Simulation summary

## amorphous InGaZnO4 quenched at 270 K/ps, 96 O atoms, defect-free, quenched sample 4
DFT-r2SCAN results
remark: not checked against measurements; a learned potential made the glass
mean O 1s core-level binding-energy shift in the initial-state approximation for the 6 sites coordinated by 2 Ga and 1 Zn, referenced to the mean of all O sites: 0.19 eV
initial-state O 1s core-level shift (CLS) from the mean binding energy of all O sites, averaged over the 3 with 3 Ga nearest neighbours: 0.22 eV
mean O 1s core-level binding-energy shift in the initial-state approximation for the 3 sites coordinated by 1 Ga and 3 Zn, referenced to the mean of all O sites: 0.08 eV
mean O 1s core-level binding-energy shift in the initial-state approximation for the 8 sites coordinated by 2 In and 1 Ga, referenced to the mean of all O sites: -0.24 eV
mean O 1s core-level binding-energy shift in the initial-state approximation for the 3 sites coordinated by 2 In and 2 Ga, referenced to the mean of all O sites: 0.01 eV
average initial-state O 1s XPS chemical shift from the overall mean binding energy for the 4 atoms coordinated to 2 In, 1 Ga and 1 Zn: 0.11 eV